Calculated properties

compound; space group; system; method; remark; net magnetic moment μ [μB/atom]; measured
C30H16N9; P-1; -; r²SCAN+D3(BJ); -; 0.02; -
MgVF6; P4/mmm, no. 123; P4/mmm ordering, 33% unlike pairs; HSE; -; 0.13; -
GaMnIr2; P4/mmm, no. 123; spin spiral with a rotation angle of 120°; GGA-PBEsol; -; 0.00; -
DyNb2Al4; I4/mmm; -; GGA-PBEsol; -; 0.70; -
TiMnRuAl; F-43m; spins up-up-down-down; BLYP; -; 0.00; -
C12H20CoN2O12; C2/m, no. 12; -; optB88-vdW; -; 0.06; -
Ca4FeNi2C5; C2/m, no. 12; biaxial ε∥ = +1.5%, (001) plane; GGA-PBEsol; not the ground state; 0.14; -
FeIr3; P6_3/mmc, no. 194; -; r²SCAN; not the ground state; 0.84; -
C8H12Cl4N4O2V2; P-1; at 1 GPa; SCAN+rVV10; -; 0.06; -
Ta2VFe3; R-3m; +4.5% biaxial strain in the (0001) plane, other dimensions held; r²SCAN; doubtful; 1.02; -
FeCo4Si; C2/m; -; r²SCAN; -; 1.44; -
Cs2RuCl5Br; I4mm, no. 107; uniaxial strain ∥ [100]: -1.5%; r²SCAN; -; 0.22; -
BiGa2FeO6; R3; on the lattice of BiIn2FeO6; r²SCAN; -; 0.50; -
MnIr2Al3; P4/mmm, no. 123; -; vdW-DF-cx; -; 0.26; -
Ni8N; Fm-3m, no. 225; -; LAK; -; 0.56; -
chromium arsenide; I4_1md, no. 109; -; WC; -; 1.49; CrAs (zincblende, F-43m): saturation moment per atom 1.5 μB (film, 300 K, epitaxial on GaAs(001), field in plane, SQUID magnetometry)
V2MoS2Se4; P3m1, no. 156; -; DFT-LDA; -; 0.00; -
Co2AuSn; P4/mmm, no. 123; biaxial ε∥ = +1%, (100) plane; MVS; -; 0.65; -
Fe5Ge; P-3m1, no. 164; biaxial ε∥ = +1%, (11-20) plane; r²SCAN; -; 2.06; -
MnRu2Li; R-3m, no. 166; -; r²SCAN; -; 0.00; -
Co7MnNi2; P3m1; -; GGA-PBEsol; doubtful; 1.06; -
Mn4CoIr7Al4; P-43m; -; r²SCAN; -; 1.02; -
MnSO4; C2/c; -; HSE; not the ground state; 0.83; -
FeCuC5N6O; I4mm, no. 107; biaxial ε∥ = -0.8%, (110) plane; GGA-PBEsol; -; 0.07; -
magnetite (Fe3O4); Fd-3m; +1.5% shear strain between [110] and [001]; GGA-PBEsol; -; 0.57; unstrained Fe3O4 (inverse spinel, Fd-3m): saturation moment per atom 0.586 μB (low temperature)
CrAu2Ni; I-4m2, no. 119; -; r²SCAN; -; 0.00; -
Fe3Pt12Cu; P4/mmm, no. 123; -; DFT-LDA; not the ground state; 0.76; -
Magnéli phase V9O17; -; biaxially strained by +1.5% in the (001) plane, cell otherwise fixed; GGA-PBEsol; -; 0.42; -
La2Rh4FeSb3; P-4m2; on the lattice of La2Rh4FeAs3; HSE03; -; 0.32; -
CrOsCo4Al2; R-3m, no. 166; -; AM05; -; 0.94; -
SrPr2Sc2O7; I4/mmm, no. 139; -; GAM; -; 0.33; -
Au5CoCu4Bi2; Cm, no. 8; -; DFT-LDA; not the ground state; 0.12; -